Simulation summary

- MnP-type NiSi(010) / about 10 Å of melt-quenched TiN / MnP-type NiSi(010) junction, lowest-energy of 3 small samples, layers listed bottom to top, close-packed rows parallel: LAK + Landauer transport (remark: the same calculation in r2SCAN missed its lab check on sharp joins of pure metals; a learned potential made the glass) area-normalized resistance 6.32 fΩ m², mean electron reflectivity 78.0 %, area-normalized Landauer conductance 0.1235 ×10¹⁵ S/m²
- HfBr4/(2×1)-O/Mo(110) with half a monolayer of threefold-site O, molecularly adsorbed at 0.89 per nm²: rev-vdW-DF2 (remark: partly dissociated, with a bond stretched by over 18%) shortest bond from adsorbate Hf to surface O 2.03 Å
- a-HfO2 with a surface OH coverage of 6.7 per nm², reaction [C6H6N]* + HfCp2Cl2 → Cl* + [C6H6N]Hf(C5H5)2Cl (HfCp2Cl2 = dichlorobis(cyclopentadienyl)hafnium) at a full inhibitor layer of aniline (bound by aniline + OH* → C6H6N* + H2O; 4.2 per nm²), lateral cell area 1.19 nm², under 10 Pa of gas: transition-state theory on rev-vdW-DF2//r2SCAN+rVV10 (remark: not checked against measurements; one patch of a glass that a learned potential made; with estimated vibrations) log10(r_net / s⁻¹) per site at 150 °C, competing reactions neglected -21.2, log10(r_net / s⁻¹) per site at 250 °C, competing reactions neglected -17.2, log10(r_net / s⁻¹) per site at 350 °C, competing reactions neglected -14.5
- amorphous ternary oxide containing gallium and zinc in a mole ratio of 5 to 1, O atom (bonded to 2 Ga and 2 Zn; to 2 Ga and 1 Zn without the defect; 3.34 Å from the defect) at interstitial H (charge +1; as a hydroxyl; nearest metals Zn at 2.4 Å, Ga at 2.6 Å, Ga at 2.6 Å, Zn at 2.8 Å and Zn at 2.8 Å): DFT (r2SCAN) (remark: not checked against measurements; a learned potential made the glass; without the cell's charged background, about 0.2 eV higher per unit of positive charge; with the core hole its sign may differ) initial-state chemical shift of the O 1s binding energy from its mean in the defect-free film 0.16 eV, initial-state O 1s core-level shift (CLS) from the same atom's binding energy in the pristine structure 0.49 eV
- NiAl in Pm-3m, Zr diffusing by the vacancy mechanism, Al-site substitutional–vacancy pair, vacancy also on the Al site: RPBE on r2SCAN geometries (remark: not checked against measurements; an upper bound; activation energies built on it missed their lab check) 3D migration barrier 1.91 eV, highest transition-state energy among the impurity hops, referenced to the ground-state impurity–vacancy complex 0.97 eV
- Si0.5Ge0.5(100)-(2×1), with one H on each dimer atom, etch step (*Ge)2(*SiH)GeH + H2O(g) → (*Ge)2(*SiH)Ge(OH) + H2(g) (H2O replacing H), cell area 1.22 nm²: ωB97M-V//r2SCAN+rVV10 (remark: r2SCAN+rVV10 missed its lab check on barriers; one random arrangement of the alloy) activation energy from the adsorbed state 1.93 eV, energy of the transition state relative to the isolated reactants 1.66 eV, activation energy of the reverse reaction, measured from the adsorbed products 1.67 eV, overall activation barrier including product desorption (maximum energy increase from any state to a subsequent one) 1.93 eV
- NMe3 adsorbed on α-quartz SiO2(0001) with 9.7 geminal silanols per nm², coverage 0.70 per nm², intact: RPBE-D3//r2SCAN+rVV10 (remark: the same calculation in r2SCAN+rVV10 missed its lab check) ΔE_ads (negative means binding) -0.70 eV
- ferroelectric LiTaO3 in R3c, W-on-Ta substitution: DFT (r2SCAN) (remark: the spin is unsure) W local moment for q = -2 (PAW sphere) 2.00 μB